Calculated properties

Calculations on the point defect O<sub>N</sub> in Sr<sub>2</sub>RhPtN [P4/mmm] (1 in 6) with GAM yield an electronic DOS in a window of about ±0.4 eV centered on the Fermi energy of 0.391 states/eV per atom.
Calculations on WSiGe [Amm2] with PET-OMAD-S (machine-learned potential) (remark: doubtful: the cell and its end members may not have kept one structure) yield an E<sub>mix</sub> (ref. WSi<sub>2</sub> and WGe<sub>2</sub>, both Cmcm) of 27.68 meV/atom.
With TM, we obtain for the point defect Cd<sub>P</sub> in Mg<sub>2</sub>PN<sub>3</sub> [Cmc2<sub>1</sub>] (25% Cd) a total spin magnetic moment of the cell of 3 μ_B and a maximum atom-resolved spin moment of 0.545 μ_B.
With r2SCAN+D3(BJ)-ATM, we obtain for the point defect Sn<sub>I</sub> (site 2 of 2) in a sheet of LiInI<sub>4</sub>O<sub>12</sub> (1 in 8) (remark: doubtful) an ionization potential of 7.27 eV.
Calculations on the (110) surface of LaSc2Al3 [P4/mmm] (9.8 Å film) with PBEsol yield a work function φ of 3.16 eV.
With vdW-DF-C09, we obtain for a neutral Cu vacancy (site 2 of 3) in Cu3Zn [C2/m] (32-atom cell, Zn-rich) (remark: doubtful: it includes the strain energy of another functional's geometry) a formation energy of 1.30 eV.
Calculations on a sheet of AlAsSiS [P3m1] (2 layers) with r2SCAN+D3(BJ) yield a calculated bandgap of 1.37 eV.
With r2SCAN+rVV10, we obtain for Mg substituting for Pb in rock-salt PbTe [Fm-3m] (1 in 16) an energy of substitution of -0.70 eV.